DFT results

1. tetragonal PTa in I4₁md, isolated 1.09 nm thick (112) slab, 10 atomic layers thick, inequivalent surfaces, Ta termination on top: RPBE on rescaled r2SCAN geometries (remark: not checked against measurements) energy ΔE above the bulk crystalline phase (T = 0 K) 0.375 eV/atom, (E − E_bulk)/A at 0 K (A the nominal surface area) 2.04 J/m²
2. orthorhombic N₅Ta₃, Crᵢ: r²SCAN (remark: a lower state may be missing) Cr site-projected magnetic moment inside the PAW augmentation sphere, defect charge +3 2.60 μ_B, Cr site-projected magnetic moment inside the PAW augmentation sphere, defect charge +2 3.16 μ_B, Cr site-projected magnetic moment inside the PAW augmentation sphere, defect charge +1 2.70 μ_B
3. amorphous InGaZnO₄ cooled from the melt at 270 K/ps, O atom (bonded to 3 In and 1 Zn; 3.67 Å from the defect) at interstitial H (charge +1; as a hydroxyl; nearest metals In at 2.6 Å, In at 2.7 Å, In at 2.8 Å, Ga at 2.8 Å and Zn at 2.9 Å): LAK on r2SCAN geometries (remark: such values missed their lab check; a learned potential made the glass; includes a lasting rearrangement of the glass) C_Q (e²qQ/h) of ¹⁷O 1.39 MHz
4. ionizing collision of an electron with a free TiHF₃ molecule producing TiHF₂ + F⁺ + 2e: PBE0-D3(BJ)//ωB97X-D3(BJ) (remark: not checked against measurements) E_th (thermochemical, 0 K) 23.25 eV